First-principles data

| formula | symmetry | method | volume per atom [Å3/atom] |
|---|---|---|---|
| Co1 Hf1 Pd2 | No. 123 | DFT-r2SCAN | 14.9 |
| Au2 Ca1 In1 | No. 225 | DFT-r2SCAN | 21.3 |
| Mn1 O6 Te1 Ti1 | No. 163 | r2SCAN+U | 11.7 |
| Ce1 O8 P2 Sr1 | No. 12 | DFT-r2SCAN | 14.6 |